Computed values

- gaseous BMe2(SMe2), name: (dimethyl sulfide)dimethylboron: ωB97M-V//ωB97X-D3(BJ) (remark: not checked against measurements) adiabatic ionization energy (AIE) 4.81 eV
- 4H-SiC(0001) with 1 ML of H atop the surface Si atoms, band of the rock of CH3 bonded to Si (mixed with the antisymmetric Si-C stretch of CH3 bonded to Si; the 2nd highest in wavenumber of 3 such; 2 modes per cell) at the reacting site after the step Si-H* + SiMe3(NMe2) → Si-SiMe3* + HNMe2, 1.0 nm² cell: r2SCAN+rVV10 (remark: the product may have lower forms) relative contribution of the named vibration to the band 72 %
- gaseous MoCl4(NCMe), name: (acetonitrile)tetrachloromolybdenum: PBE0-D3(BJ)//ωB97X-D3(BJ) (remark: not checked against measurements; the ion may have a lower form) adiabatic electron affinity (EA_a) 2.38 eV
- a-Si3N4 carrying 4.3 F and 4.3 NH per square nanometre, surface Si atom (bonded to 4 N, and to N of the adsorbate; 1.5 Å below the adsorbate-free surface's top heavy atom) beside intact adsorbed HNMe2, coverage 0.86 per nm²: r2SCAN on r2SCAN+rVV10 geometries (remark: one small patch, and a learned potential made the glass; the surface is metastable, as it has a lower form) Q_Bader of Si (ground state) 3.05 e, final-state Bader charge of Si, including the core-hole charge 2.84 e
- hexagonal GeO2, complex formed by an yttrium-for-germanium substitution and a fluorine-for-oxygen substitution, in its lowest form at each charge: DD-r2SCAN (remark: not checked against measurements) minimum principal component of the elastic dipole tensor for q = 0 (positive = expansive) 1.5 eV, middle principal value of the elastic dipole tensor P_ij at q = 0 (positive = expands the crystal) 5.4 eV, largest principal value of the elastic dipole tensor in charge state 0 (positive for lattice expansion) 7.9 eV
- α-cristobalite SiO2(101) with 4.9 single silanols per nm², band of the O-H stretch of hydrogen-bonded OH bonded to Al and Si (one mode per cell) at the reacting site after the step O-SiMe3* + AlCl3 → O-AlCl2* + SiMe3Cl (earlier: SiMe3(NMe2) binds at O-H and loses NMe2 as HNMe2), 1.6 nm² cell: rev-vdW-DF2 (remark: such values missed their lab check in r2SCAN+rVV10; the product may have lower forms) harmonic vibrational frequency 3096 cm^-1
- gaseous CrO2Me2, name: dimethyldioxochromium: binary-encounter-Bethe (BEB) theory on G0W0 levels//ωB97X-D3(BJ) (remark: not checked against measurements) total electron ionization (EI) cross-section maximum 12.8 Å², position of the maximum in the electron ionisation cross-section 87 eV
- C-type O3Y2, interstitial silver atom, in the lowest form on its migration path: DFT-PBEsol (remark: a rival form or path lies close; not checked against measurements) algebraically smallest eigenvalue of P_ij, the elastic dipole tensor, in the +1 charge state with E_F at the valence-band edge (positive if the crystal expands) 8.3 eV, intermediate principal value of the elastic dipole tensor (positive = expansive) for charge state +1, Fermi level at the VBM 12.5 eV, most positive principal value of the elastic dipole tensor for charge state +1, Fermi level pinned at the VBM (positive for an expansive defect) 12.5 eV
- amorphous InGaZnO4 surface with 6.9 OH groups per nm², band of the O-H stretch of hydrogen-bonded OH bonded to Ga and In (one mode per cell) at the reacting site before the step O-AlCl2* + H2O → O-AlCl(OH)* + HCl (earlier: AlCl3 monomer binds at O-H and loses Cl as HCl), 1.2 nm² cell: r2SCAN+rVV10 (remark: such values missed their lab check in r2SCAN+rVV10; one small patch, and a learned potential made the glass; rough for a hydrogen-bonded group) Morse estimate of the anharmonic vibrational wave number 3078 cm^-1
- gaseous GaCp2, name: bis(cyclopentadienyl)gallium: ωB97M-V//ωB97X-D3(BJ) (remark: not checked against measurements) adiabatic ionization energy (AIE) 5.69 eV
- interstitial Ni in a-SiCN:H with 21 at.% H, Fermi level at mid-gap: PBEsol on r2SCAN geometries (remark: not checked against measurements; the glass is a bond-switching model; the guest binds to a flaw of the glass in some cells) minimum-energy charge state q 0.00 e
- Ni(CH2CHCH2)Cp adsorbed on Si-terminated NiSi2(111) precovered with 5.2 CH3 per nm², 1.15 nm² cell: r2SCAN+rVV10//rev-vdW-DF2 (remark: the same calculation in rev-vdW-DF2 missed its lab check on clean surfaces) formation energy relative to gaseous Ni(CH2CHCH2)Cp -0.92 eV, E_ads − E_ads(clean surface), positive if weaker 1.02 eV
- wurtzite AlN with Mg on 12.5% of the cation sites and Ge on 12.5% of the cation sites, stress-free, one quasi-random Al36Mg6Ge6N48 cell, uniform polarization reversal through the layered hexagonal structure: r2SCAN+rVV10 (remark: not checked against measurements) polarisation switching barrier 234.9 meV per formula unit, ΔE between final and initial polarization states, E_final − E_initial, with dopants kept on their original sites -3.4 meV per formula unit, spontaneous polarisation along c, taken as half the switched charge 133.1 μC/cm²
- diamond-cubic Ge (space group Fd-3m), S on Ge's site next to a vacancy of Ge, in its lowest form at each charge: DFT-r2SCAN (remark: the spin is unsure; one charge would lose its carrier to a band) donor level (0/+) above E_v -0.09 eV, shift per unit pressure of the (+1/0) defect level measured from the valence band edge, E_T − E_V -5 meV/GPa, pressure coefficient of the energy separation from the (+1/0) level up to the CBM 52 meV/GPa
- (111) surface of TiN with a full oxygen overlayer where the next nitrogen layer would lie and hydrogen on every third oxygen atom, C atom (in C4H8O; bonded to 2 H and 2 C; one of 2 alike) of reacted butanal (turned into C4H9O2 (with OH from the slab, on Ti)), coverage 1.08 per nm²: RPBE ΔSCF on r2SCAN+rVV10 geometries (remark: not checked against measurements; an idealized termination; other products may be lower; the hole is probably overscreened in this small cell) core-level C 1s binding-energy shift (relative to C bonded to 2 H and 2 C in gaseous butanal, a mean over 2 such atoms, after adding the adsorbate-free surface's work function) -2.43 eV
- wurtzite Al0.67Sc0.33N(0001) capacitor with short-circuited Mo(110) electrodes, 8 cation planes thick, ordered alloy with zigzag chains of the rarer cation, bcc Mo strained to fit the film, abrupt single-domain model, with Al in place of all the outermost cations at its top interface, polarized away from the top interface, planes counted from the interface that the polarization points away from: r2SCAN+rVV10 (remark: not checked against measurements) out-of-plane component of the cation–anion relative polar displacement for cation layer 7 0.52 Å, out-of-plane component of the cation–anion relative polar displacement for cation layer 8 0.55 Å